Simulation summary

With PBEsol, we obtain for Ge3Si3N8 (space group Pm, monoclinic) (-0.75% biaxial strain parallel to (100)) a maximum distance from Ge to its first-shell neighbors of 1.864 angstrom and a strain perpendicular to the (100) plane of 0.595 %.
Calculations on SnGe3Te4 (space group C2/m, monoclinic) (-3.6% [100] uniaxial strain) with r2SCAN yield a maximum distance from Ge to its first-shell neighbors of 3.096 angstrom and an average transverse strain of 1.091 %.
With PBEsol, we obtain for GeTeO4 (space group Cmmm) (at 5 GPa) a maximum distance from Ge to its first-shell neighbors of 1.953 angstrom and a ΔV/V of -2.454 %.
With PBEsol, we obtain for Zn2SnGeN4 (space group Pc, monoclinic) (-2% [100] uniaxial strain) a maximum distance from Ge to its first-shell neighbors of 1.898 angstrom and an average transverse strain of 0.500 %.